NaBiTeSe in No. 156, ordered P3m1 structure with 17% unlike-atom pairs by PBE -> ΔHf -0.5 eV atom⁻¹
ordered Ti₀.₅Hf₀.₅N in No. 187 by PBE -> D_calc 8.310 g/cm³, average nearest-neighbor distance ⟨dNN⟩ 2.109 Å, cell parameter a 3.653 Å, c-axis length 4.399 Å, Hf-site bond length averaged over the 4 nearest neighbours 2.132 Å
ordered HgSe₀.₅Te₀.₅ in No. 156, uniaxial [112̄0] strain of +2.4%, laterally clamped by PET-OMAD-S (machine-learned potential) -> energy difference ΔE with respect to the unstrained lattice 3.432 meV/atom, uniaxial tensile stress (negative in compression) 1.412 GPa
BaSrZrPbO₆ in No. 216 by SCAN -> electron band mass 0.38 m_e
Pb₂LaTaO₆ in No. 25 by PBE0@PBE -> computed band gap 3.6 eV
AuPdZn₂ in No. 225 by PBE -> D_calc 11.82 g/cm³, average nearest-neighbor distance ⟨dNN⟩ 2.706 Å, cell parameter a 6.249 Å, Pd-site bond length averaged over the 8 nearest neighbours 2.706 Å
CuAu-ordered GaSb₀.₅As₀.₅, under biaxial strain of -1.6% in the (110) plane by LDA -> mean atomic volume 25 Å3/atom
CrAl5 in P6322, +1.5% biaxial strain in the (0001) plane by PBE -> mean atomic volume 15 Å3/atom